Simulation summary

transition-state theory on r2SCAN+rVV10 run on amorphous SiO2 with 4.1 OH per nm², reaction O-H* + AlCl3 → O-AlCl2* + HCl, 1.45 nm² cell, gas at 10 Pa (remark: this method missed its lab check on sticking probabilities; one patch of a glass that a learned potential made; the adsorbed and transition states count from slightly different forms of the surface; the slab has a lower form) finished: Arrhenius Ea of the reaction from the adsorbed state at 250 °C = 0.58 eV, log10 of the frequency factor for reaction of the adsorbed molecule in s⁻¹ at 250 °C = 11.8, log10 k_fwd (k_fwd in s⁻¹, adsorbed reactant) at 250 °C = 6.2
transition-state theory on optB88-vdW//r2SCAN+rVV10 run on amorphous HfO₂ with 6.7×10¹⁴ OH/cm², reaction O-H* + HfCl4 → O-HfCl3* + HCl at a full inhibitor layer of iodoethane (bound by EtI → C2H5* + I*; 1.7 per nm²), less one molecule per cell,, 1.19 nm² cell, gas at 10 Pa (remark: not checked against measurements; one patch of a glass that a learned potential made; with estimated vibrations) finished: Arrhenius Ea of the reaction from the adsorbed state at 250 °C = 1.43 eV, log10 k_fwd (k_fwd in s⁻¹, adsorbed reactant) at 250 °C = -0.7, log10 of the reverse rate constant in s⁻¹ at 250 °C = 5.3, Ea for desorption of the gaseous product (Arrhenius, 250 °C) = 0.54 eV, base-10 logarithm of the product desorption rate constant in s⁻¹ at 250 °C = 9.1, log10 of the reaction probability at 250 °C = 0.0
transition-state theory on r2SCAN+rVV10 run on a-Al₂O₃ with 7.2 OH groups per nm² after chemisorption of Ru(DMBD)(CO)₃ as Ru(DMBD)(CO)₂* with loss of CO, reaction Ru(dmbd)(CO)2* + H2 → Ru(dmbd)(CO)2(H2) (which leaves the surface), 1.11 nm² cell, gas at 10 Pa (remark: not checked against measurements; one patch of a glass that a learned potential made; the slab has a lower form) finished: Arrhenius Ea of the reaction from the adsorbed state at 250 °C = 0.75 eV, log10 of the frequency factor for reaction of the adsorbed molecule in s⁻¹ at 250 °C = 11.9, log10 k_fwd (k_fwd in s⁻¹, adsorbed reactant) at 250 °C = 4.6, log10 of the reverse rate constant in s⁻¹ at 250 °C = 9.0, Ea for desorption of the gaseous product (Arrhenius, 250 °C) = 0.69 eV, log10 of the pre-exponential factor for product desorption in s⁻¹ at 250 °C = 18.0
transition-state theory on optB88-vdW//r2SCAN+rVV10 run on clean W(110), reaction [C2H3O2]* + Mo(CO)6 → [C2H3O2]Mo(CO)5* + CO at a full inhibitor layer of acetic acid (bound by AcOH → C2H3O2* + ½ H2; 7.4 per nm²), 1.48 nm² cell, gas at 10 Pa (remark: not checked against measurements; with estimated vibrations) finished: Arrhenius Ea of the reaction from the adsorbed state at 250 °C = 1.23 eV, log10 k_fwd (k_fwd in s⁻¹, adsorbed reactant) at 250 °C = -1.8, log10 of the reverse rate constant in s⁻¹ at 250 °C = 5.1, log10 of the reaction probability at 250 °C = -14.8
transition-state theory on ωB97M-V//r2SCAN+rVV10 run on hydroxylated m-ZrO₂(-111) with 4.5 × 10¹⁴ bridging OH/cm², reaction Ru(tmm)(CO)3 → Ru(tmm)(CO)2* + CO (Ru(tmm)(CO)3 = tricarbonyl(trimethylenemethane)ruthenium) at a full inhibitor layer of trimethoxy(propyl)silane (bound by Si(nPr)(OMe)3 + H* → SiC5H13O2* + CH4O; 2.3 per nm²), less one molecule per cell,, 1.33 nm² cell, gas at 10 Pa (remark: not checked against measurements; with estimated vibrations) finished: Arrhenius Ea of the reaction from the adsorbed state at 250 °C = 1.80 eV, log10 k_fwd (k_fwd in s⁻¹, adsorbed reactant) at 250 °C = -4.2, log10 of the reaction probability at 250 °C = -10.2
transition-state theory on rev-vdW-DF2//r2SCAN+rVV10 run on clean Ru(0001), reaction Ru(EtCp)(NC4H4) → C11H12NRu* + H* (by C-H scission; Ru(EtCp)(NC4H4) = (ethylcyclopentadienyl)(pyrrolyl)ruthenium) at a full inhibitor layer of acetylacetone (enol) (bound by Hacac → C5H7O2* + ½ H2; 2.5 per nm²), 1.57 nm² cell, gas at 10 Pa (remark: not checked against measurements; a spectator ligand has slipped on or left its metal; an unconfirmed saddle; other bonds change too; the inhibitors move aside, over an unknown barrier; the top may be a constrained point on the way into the layer; with estimated vibrations) finished: Arrhenius Ea of the reaction from the adsorbed state at 250 °C = 1.87 eV, log10 k_fwd (k_fwd in s⁻¹, adsorbed reactant) at 250 °C = -5.4, log10 of the reverse rate constant in s⁻¹ at 250 °C = 8.7, log10 of the reaction probability at 250 °C = -16.5
transition-state theory on optB88-vdW//r2SCAN+rVV10 run on H/O/TiN(111) with a full O layer on the next-layer N sites and an H:O ratio of 1:3, H sitting on O, reaction O-H* + WF6 → O-WF5* + HF, 0.93 nm² cell, gas at 10 Pa (remark: r2SCAN+rVV10 missed its lab check on sticking probabilities; crowded by its periodic images; the adsorbed molecule is an ion) finished: Arrhenius Ea of the reaction from the adsorbed state at 250 °C = 0.72 eV, log10 k_fwd (k_fwd in s⁻¹, adsorbed reactant) at 250 °C = 4.6
transition-state theory on rev-vdW-DF2//r2SCAN+rVV10 run on amorphous Si₃N₄, surface groups: 4.3 NH₂/nm² + 4.3 NH/nm², reaction [C6H4S]H* + RuO4 → [C6H4S]ORuO2(OH)* at a full inhibitor layer of benzenethiol (bound by PhSH + NH2* → C6H5S* + NH3; 3.4 per nm²), less one molecule per cell,, 1.16 nm² cell, gas at 10 Pa (remark: not checked against measurements; from a constrained structure, not a true saddle; its edge-sharing tetrahedra may be unusually reactive; one patch of a glass that a learned potential made; the slab has a lower form; the true top may be higher; with estimated vibrations) finished: Arrhenius Ea of the reaction from the adsorbed state at 250 °C = 0.73 eV, log10 k_fwd (k_fwd in s⁻¹, adsorbed reactant) at 250 °C = 4.3, log10 of the reverse rate constant in s⁻¹ at 250 °C = -2.0, log10 of the reaction probability at 250 °C = -8.3
transition-state theory on rev-vdW-DF2//r2SCAN+rVV10 run on clean Mo(110), reaction Mo(CO)6 → Mo(CO)5* + CO* at a full inhibitor layer of trimethylamine (bound by NMe3 → C3H8N* + ½ H2; 3.3 per nm²), 1.54 nm² cell, gas at 10 Pa (remark: not checked against measurements; from a constrained structure, not a true saddle; the rate leaves out the wait in a deeper state, so may be far too fast; the top may be a constrained point on the way into the layer; with estimated vibrations) finished: Arrhenius Ea of the reaction from the adsorbed state at 250 °C = 0.30 eV, log10 k_fwd (k_fwd in s⁻¹, adsorbed reactant) at 250 °C = 7.9, log10 of the reverse rate constant in s⁻¹ at 250 °C = -5.6, log10 of the reaction probability at 250 °C = -5.3
transition-state theory on rev-vdW-DF2//r2SCAN+rVV10 run on Cu₂O(100) surface bearing 5.6 bridging OH groups per nm², representing the native oxide of copper, reaction C5H7O2* + H2O → Hacac + OH* at a full inhibitor layer of acetylacetone (enol) (bound by Hacac + OH* → C5H7O2* + H2O; 2.8 per nm²), 1.43 nm² cell, gas at 10 Pa (remark: r2SCAN+rVV10 missed its lab check on layers' densities and losses; a higher saddle may lie on the way; the saddle covers only part of the step; the top comes before the co-reactant splits) finished: Arrhenius Ea of the reaction from the adsorbed state at 250 °C = 0.87 eV, log10 k_fwd (k_fwd in s⁻¹, adsorbed reactant) at 250 °C = 4.1, log10 of the reverse rate constant in s⁻¹ at 250 °C = 4.0, log10 of the reaction probability at 250 °C = -9.0
transition-state theory on optB88-vdW//r2SCAN+rVV10 run on AlN(0001) with 75% of the surface Al atoms bearing NH₂ and 25% bearing NH₃, reaction RuCpEt(CO)2 → Ru(C5H5)Et(CO)* + CO (RuCpEt(CO)2 = dicarbonyl(cyclopentadienyl)(ethyl)ruthenium), 1.00 nm² cell, gas at 10 Pa (remark: r2SCAN+rVV10 missed its lab check on sticking probabilities; a lower path may exist; the polar slab has an unscreened field) finished: Arrhenius Ea of the reaction from the adsorbed state at 250 °C = 2.05 eV, log10 k_fwd (k_fwd in s⁻¹, adsorbed reactant) at 250 °C = -5.9, log10 of the reverse rate constant in s⁻¹ at 250 °C = 7.6, log10 of the reaction probability at 250 °C = -17.5
transition-state theory on rev-vdW-DF2//r2SCAN+rVV10 run on Mo native oxide, modeled as a-MoO₃ with 4.1 OH/nm², reaction O-H* + Hf(MeCp)2Me(OMe) → O-Hf(MeCp)2Me* + MeOH (Hf(MeCp)2Me(OMe) = methoxo(methyl)bis(methylcyclopentadienyl)hafnium), 1.46 nm² cell, gas at 10 Pa (remark: this method missed its lab check on sticking probabilities; a lower, reacted state exists; an electron probably moves on adsorption; an upper limit; from a constrained structure, not a true saddle; one patch of a glass that a learned potential made; with estimated vibrations) finished: Arrhenius Ea of the reaction from the adsorbed state at 250 °C = 0.12 eV, log10 k_fwd (k_fwd in s⁻¹, adsorbed reactant) at 250 °C = 9.9